When AcHO<sub>2</sub> (P2<sub>1</sub>/m) is calculated with DFT-PBEsol (remark: without LO-TO splitting), the highest-frequency Γ mode without LO–TO splitting is 3662 cm^-1. When a neutral Y interstitial in YNbSn (P4/nmm) (24-atom cell) is calculated with DFT (r2SCAN), the N(E) within ~0.4 eV of E<sub>F</sub> is 0.642 states/eV per atom. When a two-dimensional crystal of Hf<sub>2</sub>ZrTaS<sub>8</sub> (C2/m) (1 layer thick) is calculated with rVV10, the cleaving energy is 0.40 J m⁻². When a (110)-oriented surface of Ta<sub>2</sub>VW<sub>3</sub> (P4/mmm) (6.7 Å thick) is calculated with HSE12s, the N(E) within ~0.2 eV of E<sub>F</sub> is 0.846 states/eV per atom. When a neutral In vacancy (VIn) in MgInAl (P4/nmm) (54 atoms per supercell) is calculated with DFT (r2SCAN), the average displacement of first-nearest-neighbor atoms away from the defect site is -0.070 Å and the max. displacement of host atoms is 0.193 Å. When the (11-20) surface of BaPdP (P-6m2) (4.2 Å film) is calculated with hybrid DFT (HSE06) (remark: doubtful), the N(E) within ~0.2 eV of E<sub>F</sub> is 0.608 states/eV per atom. When a (110)-oriented surface of VIrCuGa (F-43m) (18.9 Å thick) is calculated with optB88-vdW (remark: doubtful: it includes the strain energy of another functional's geometry), the surface energy γ is 1.85 J m⁻². We ran hybrid DFT (HSE06) on a neutral native Cl interstitial (Cl<sub>i</sub>) in Sr<sub>3</sub>AsClBr<sub>2</sub> (P4/mmm) (28 atoms per supercell, pure elements as reference) (remark: doubtful: it includes the strain energy of another functional's geometry) and found that its defect formation energy is -0.77 eV. We ran hybrid DFT (HSE06) on a (110)-oriented surface of Mn<sub>2</sub>AgAl<sub>3</sub> (P4/mmm) (7.8 Å thick) and found that its net magnetization is 1.17 Bohr magnetons per atom. We ran DFT (LDA) on TaPd<sub>3</sub> (P2<sub>1</sub>/m) and found that its N(E) within ~0.4 eV of E<sub>F</sub> is 0.448 states/eV per atom. When a neutral Ni vacancy (VNi) in ScPtPdNi (Pmmm) (32 atoms per supercell, pure elements as reference) is calculated with MACE-MPA-0 (machine-learned potential), the defect formation energy is 1.12 eV. When a (001)-oriented surface of Ir<sub>2</sub>CoGe<sub>4</sub> (C2/m) (11.1 Å thick) is calculated with DFT-PBEsol, the surface energy γ is 1.51 J m⁻². When Ge substituting for Sn in Ag7Sn (Fm-3m) (1 in 4) is calculated with DFT-PBEsol (remark: doubtful), the N(E) within ~0.4 eV of E<sub>F</sub> is 0.297 states/eV per atom. When a (100)-oriented surface of Ni<sub>7</sub>GaAs<sub>2</sub> (I4/mmm) (5.4 Å thick) is calculated with hybrid DFT (HSE06), the calculated VBM–CBM gap is 0.00 eV. When a (11-20)-oriented surface of InGa<sub>4</sub>P<sub>4</sub>As (R3m) (7.9 Å thick) is calculated with hybrid DFT (HSE06), the surface energy γ is 0.72 J m⁻². When a (100)-oriented surface of SrZn<sub>2</sub>Al<sub>2</sub> (I4/mmm) (8.4 Å thick) is calculated with DFT (r2SCAN), the average nearest-neighbor distance is 2.697 Å, the separation of the film's two opposite outermost atomic planes is 6.431 Å and the shortest nearest-neighbor distance is 2.506 Å. We ran EAM (force field) on WCoNi2 (I4/mmm) (remark: without LO-TO splitting) and found that its highest-frequency Γ mode without LO–TO splitting is 295 cm^-1. We ran hybrid DFT (HSE06) on Hf4ZrSnN8 (Amm2) and found that its D<sub>calc</sub> is 10.33 g/cm^3, its average nearest-neighbor distance is 2.142 Å, its lattice constant a is 10.48 Å, its cell length b is 3.091 Å, its c lattice constant is 10.29 Å and its average distance from Zr to its 6 nearest neighbors is 2.298 Å. We ran SCAN+rVV10 on a neutral Te vacancy (VTe) (next to 3 Ge) in trigonal Ge<sub>2</sub>Bi<sub>2</sub>Te<sub>5</sub> (36 atoms per supercell, pure elements as reference) (remark: doubtful: it includes the strain energy of another functional's geometry) and found that its defect formation energy is 2.02 eV. When a Cd dopant on an In site (CdIn) (4-fold site) in Au<sub>2</sub>CuIn<sub>2</sub>Sn (P-4m2) (site fraction 1/8) is calculated with HISS, the N(E) within ~0.4 eV of E<sub>F</sub> is 0.297 states/eV per atom. When the (100) surface plane of tetragonal RbMoPO₅Cl (P4/nmm, no. 129) (film 6.5 angstroms in thickness) is calculated with DFT-PBEsol, the ionization energy is 4.52 eV. When KAlS<sub>2</sub> (C2/c) is calculated with hybrid DFT (HSE06), the heat of formation is -1.41 eV per atom. We ran DFT-PBEsol on BaIr2BAs (I4mm) and found that its volume per atom is 18.8 Å³ per atom. We ran HISS on a (11-20)-oriented surface of YScCSe (R3m) (7.1 Å thick) and found that its calculated lowest direct band-gap energy E<sub>dir</sub> is 2.091 eV.